Task: estimate the PBEsol on HSE06 geometries result for Lu on Hf's site next to Ta on Hf's site in monoclinic HfO2 [P21/c] (charge -1, spin 1/2, about C1 symmetry, nucleus: Hf with 7 O at 2.04 to 2.24 Å, 3.41 Å from the atom with the most spin) (remark: hardly checked against measurements for such a metal; the isotropic part lacks core polarization).
Answer: isotropic hyperfine coupling constant of ¹⁷⁷Hf 24.8 MHz and ¹⁷⁷Hf dipolar HFC A_dip (A∥ = A_iso + 2A_dip) -0.46 MHz

Task: estimate the HSE06 hybrid DFT result for hydrogen at an interstitial site near the junction of orthorhombic-phase Hf0.5Zr0.5O2(100) and amorphous Al2O3 (0.9 Å into the orthorhombic Hf0.5Zr0.5O2 from interface 2, bonded to 1 O at charge +1, bonded to 1 Al + 1 Hf + 1 Zr at charge -1) (remark: one site in one model; a metastable level; the H stays a proton, with its electrons on the stack's own atoms; this method missed its lab check).
Answer: defect charge transition energy (+1/0) above the valence band edge of orthorhombic Hf0.5Zr0.5O2 4.99 eV, (+1/0) defect level below EC of o-Hf0.5Zr0.5O2 0.57 eV, (+1/0) charge transition level above the VBM of amorphous Al2O3 4.50 eV, E_CBM(a-Al2O3) − ε(+1/0) 0.94 eV, defect charge transition energy (0/-1) above the valence band edge of orthorhombic Hf0.5Zr0.5O2 2.47 eV and (0/-1) defect level below EC of o-Hf0.5Zr0.5O2 3.09 eV

Q: What does PBEsol ΔSCF on r²SCAN+rVV10 geometries give for a Mo atom (bonded to O and 4 Cl, and to 2 O of the surface) of intact adsorbed MoOCl4 on hydroxylated monoclinic ZrO2(-111), with 4.5 bridging OH per nm² (coverage 0.75 per nm²) (remark: its lab check passed, but had no case like this; its calibration, in a metal, may not carry over; a bond of the surface opens; less sure, as electrons probably drifted into a level that the hole pulls down; functionals disagree widely; less sure for a transition metal in a compound)?
A: The BE(Mo 3d5/2) relative to E_vac of the surface prior to adsorption (single-line experimental calibration) is 237.01 eV.

Q: What does LAK ΔSCF on r²SCAN geometries give for an O atom (neighbours Ga at 1.84 Å (which has 4 O), Ga at 1.88 Å (5 O), Ga at 1.93 Å (5 O)) in amorphous oxide with a metal composition of In:Ga:Zn = 1:4:1 (defect-free, melt-quenched sample 8) (remark: not checked against measurements; a learned potential made the glass)?
A: The O 1s BE shift vs. mean O BE of the defect-free film is 0.16 eV.

Q: What does HSE06 on r²SCAN+rVV10 geometries give for polar orthorhombic (Pca21) HfO2 with Sn on 6.25% of the cation sites ((001) layer under equibiaxial strain of +2%, one Hf30Sn2O64 special quasi-random cell, domain-wall-free switching through Pbcm with oxygen displaced across the cation layers) (remark: not checked against measurements)?
A: The ΔEsw (switching barrier) is 214.5 meV per formula unit.

Task: estimate the HSE06-D3(BJ)//r²SCAN+rVV10 result for the reaction Si(HCOO)3* + HCOOH(g) → Si(HCOO)4* + H* (on O) at a top Si atom (originally bonded to 4 O) on amorphous SiO2 with 1.4 free OH per nm² (1.45 nm² cell) (remark: not checked against measurements; a state is an ion pair, not a neutral adsorbed molecule; a state may be metastable; another Si also takes a fifth neighbour, which the equation doesn't show; one patch of a glass that a learned potential made; the site is in a strained three-membered ring; the surface is metastable, as it has a lower form).
Answer: ΔE_rxn for the ligand-uptake step -0.76 eV

Q: What does r2SCAN meta-GGA give for a Zn atom (neighbours O at 1.93, 1.96, 2.00 and 2.02 Å; nearest metal Ga at 3.18 Å; 4.7 Å from the defect) at an O vacancy holding one H (charge 0; as H on metal; the missing O was bonded to 2 Ga and 1 Zn; nearest metals Zn at 1.7 Å, Ga at 2.1 Å, Ga at 2.5 Å, Ga at 3.0 Å and Ga at 3.2 Å) in a-Ga-Zn-O (cation ratio Ga:Zn = 2:1) (remark: a learned potential made the glass; it may ionize in a larger cell; this form is never the stable one in HSE06)?
A: The s-orbital spin population in the atom's PAW sphere is 0.003 electrons, the on-site p spin magnetisation within the PAW radius is 0.001 electrons and the d spin density integrated over the atom's PAW sphere is 0.001 electrons.

Q: What does rev-vdW-DF2 give for the band of the antisymmetric Si-C stretch of C bonded to four Si (mixed with the rock of SiH3 bonded to C; the lower in wavenumber of 2 such; 2 modes per cell) at the reacting site after the step Si2H6(g) → SiH3* + SiH3* (at the two atoms of one dimer (bare Si and bare C)) on otherwise H-covered Si(001)-2×1 (2.4 nm² cell) (remark: the product may have lower forms; less sure, as it couples to atoms that were held)?
A: The harmonic vibrational frequency (intensity-weighted average) is 518 cm⁻¹.

Q: What does RPBE give for a single cobalt adatom on the (111) surface of platinum with quarter-monolayer nitrogen coverage (remark: the same calculation in r2SCAN+rVV10 missed its lab check on metal adatoms; the added element's arrangement is assumed)?
A: The energy of adsorption from the free atom (negative for stable adsorption) is -3.140 eV.

Q: What does r2SCAN meta-GGA give for a Zn atom (bonded to 4 O; 3.24 Å from the defect) at an O vacancy holding one H (charge -1; as H on metal; the missing O was bonded to 1 In, 1 Ga and 2 Zn; nearest metals Zn at 1.3 Å, Ga at 1.9 Å, Zn at 1.9 Å, In at 2.6 Å and Ga at 3.2 Å) in a-InGaZnO4 (cooling rate 3 K/ps) (remark: such values missed their lab check; a learned potential made the glass; it may ionize in a larger cell; metals trap two of the electrons, and in HSE06 such forms are almost never as stable as charge +1)?
A: The ⁶⁷Zn C_Q is -26.6 MHz and the EFG asymmetry parameter η is 0.85.

Task: estimate the r²SCAN+rVV10 result for Er-doped, O-deficient tetragonal ZrO2 (P42/nmc) with Er on 6.25% of cation sites and compensating vacancies on 1.56% of O sites (polar-phase (111) in-plane lattice, ε∥ = -2%, this phase in its lowest-energy epitaxial orientation, single quasirandom Zr30Er2O63 supercell) (remark: this method missed its lab check).
Answer: energy relative to the polar orthorhombic Pca2_1 film -17.9 meV per formula unit

Task: estimate the r²SCAN with HSE06 band edges result for the point defect C_i in ordered Mg0.5Zn0.5O [Pmc21] (alloy with ordered site occupancies) (remark: a lower state may be missing; a charge may not be stable; such peaks were too low in GaN).
Answer: emission peak energy for radiative hole capture in charge state +1 0.91 eV

Task: estimate the r2SCAN meta-GGA result for the point defect Co_Zr in ordered Hf0.5Zr0.5O2 [P-1] (alloy with ordered site occupancies).
Answer: Bader charge of the Co atom in charge state +1 1.75 e, Bader charge of the Co atom in charge state -1 1.68 e, Bader charge of the Co atom in charge state -2 1.40 e and Bader charge of the Co atom in charge state -3 0.97 e

Task: estimate the optB88-vdW//rev-vdW-DF2 result for the reaction Ir(acac)3* → Ir(CH3C(O)CC(CH3)O)(acac)2* + H* on Ir(211) precovered with 2.2 B per nm² (1.82 nm² cell, acac: acetylacetonate) (remark: the same calculation in rev-vdW-DF2 missed its lab check on clean surfaces' barriers).
Answer: transition-state energy relative to the adsorbed reactant 1.13 eV and transition-state energy relative to the gas-phase reactant -1.94 eV

Task: estimate the optB88-vdW//rev-vdW-DF2 result for the reaction H2O* + O* → 2 OH* on Ni-terminated δ-Ni2Si(100) (axes b < a < c) precovered with 15.3 Si per nm² (A = 1.05 nm²) (remark: the same calculation in rev-vdW-DF2 missed its lab check on clean surfaces' barriers; a lower minimum lies just before the saddle; the top lies below the separated reactants or products).
Answer: E_act vs. separately adsorbed reactants -0.18 eV

Q: What does ωB97M-V/SMD//B3LYP-D4 give for the aqueous oxidation of the Si-Si bond of SiF3-SiH2SiH3 (a cluster model of silicon) by HO2⁻ (3 further explicit waters, etchant at 1 mol/L, an alternative to the lowest path found, multistep oxidation) (remark: this method missed its lab check; rough, as a constrained structure stands in for a saddle)?
A: The largest free energy barrier at 25 °C measured from the reactants or any preceding minimum is 43.3 kJ/mol.

Q: What does HSE06 ΔSCF give for an Al atom (bonded to 3 O at 1.79 to 1.81 Å and 1 Al at 2.46 Å; 1.6 Å from the defect's centre; 6.9 Å into the amorphous Al2O3 from the other interface) at an O vacancy (charge 0; 6.7 Å into the amorphous Al2O3 from the interface) in a stack of Al2O3/Si(001) (remark: atoms' shifts narrowly missed their lab check; one small model of the interface; includes a wider rearrangement of the stack; the frozen core made Al's shifts 12% off in test molecules)?
A: The change in the same atom's Al 2p binding energy on introducing the defect is -0.91 eV.

Task: estimate the r2SCAN meta-GGA result for a Zn atom (neighbours O at 1.96, 1.97, 1.97 and 1.98 Å; nearest metal Ga at 3.04 Å; 4.7 Å from the defect) at an O vacancy holding one H (charge 0; as H on metal; the missing O was bonded to 2 In and 2 Zn; nearest metals In at 1.9 Å, Zn at 2.2 Å, In at 2.3 Å, Zn at 2.3 Å and In at 3.3 Å) in amorphous oxide with a metal composition of In:Ga:Zn = 4:2:3 (remark: a learned potential made the glass; this form is never the stable one in HSE06).
Answer: s-orbital spin population in the atom's PAW sphere 0.002 electrons, on-site p spin magnetisation within the PAW radius 0.002 electrons and d spin density integrated over the atom's PAW sphere 0.002 electrons

Task: estimate the r2SCAN meta-GGA result for cadmium diffusion by exchange with a vacancy in MoN (molybdenum mononitride) [Pnma] (on the Mo site, paired with a V_Mo, axes b < c < a) (remark: not checked against measurements; the perfect host can distort, which makes this less sure; a structure wasn't relaxed in its final electronic state).
Answer: solute–vacancy binding enthalpy at 0 K (positive when the pair is bound) 0.83 eV

Q: What does HSE06 hybrid DFT give for the Li_Al–B_Al center in wurtzite aluminum nitride [P63mc] (charge -1, spin 1/2, about C1 symmetry, nucleus: N with 1 B at 1.60 Å and 2 Al at 1.95 to 1.96 Å, with the most spin)?
A: The isotropic hyperfine parameter A_iso of ¹⁴N is 27.4 MHz, the ¹⁴N dipolar HFCC A_dip (A∥ = A_iso + 2A_dip) is 36.9 MHz, the quadrupolar coupling constant CQ for nitrogen-14 is 4.82 MHz, the EFG asymmetry parameter η is 0.45, the atomic spin population (Voronoi partitioning) is 0.782 electrons and the s-orbital spin population in the atom's PAW sphere is 0.020 electrons.

Task: estimate the HISS result for C on Si's site near the interface of SiO2 on 4H-SiC(11-20) (2.0 Å into the amorphous SiO2 from interface 2, at a site bonded to 1 C + 3 O) (remark: one site in one model; includes a wider rearrangement of the stack; its depth differs with its charge; the same calculation in HSE06 missed its lab check).
Answer: U_eff (q = +1) 1.69 eV

Q: What does PBE0-D3(BJ) give for the gas-phase reaction In(iPr-amd) + H2O → In(OH) + HiPr-amd (iPr-amd: N,N'-diisopropylacetamidinato) (remark: not checked against measurements)?
A: The ΔrS(298 K, 1 bar) is 29 J/(mol K).

Q: What does HSE06 hybrid DFT give for the Si_Al–Ca_Al center in α-alumina (charge +2, spin 1, about C1 symmetry, nucleus: O with 4 Al at 1.88 to 2.15 Å and 1 O at 2.13 Å, 7.14 Å from the atom with the most spin)?
A: The smallest-magnitude principal value of the ¹⁷O hyperfine tensor is 11.0 MHz, the ¹⁷O principal hyperfine coupling constant (middle by magnitude) is 11.2 MHz, the principal component of A(¹⁷O) with the largest absolute value is -110 MHz and the core contribution to the ¹⁷O Fermi contact term is 33.9 MHz.

Q: What does optB88-vdW//rev-vdW-DF2 give for the formation of RhF2* and F* from RhF3* on the Al/Rh-terminated RhAl(110) slab with Cl preadsorbed at an areal density of 3.0 nm⁻² (A = 1.01 nm²) (remark: the same calculation in rev-vdW-DF2 missed its lab check on clean surfaces' barriers; the saddle has no imaginary mode on a rigid slab; the saddle is mainly another motion than the bond's breaking; the clean surface's value is doubtful; further bonds break past the saddle)?
A: The ΔΔE_TS (covered − clean, each vs. gas phase) is -0.96 eV.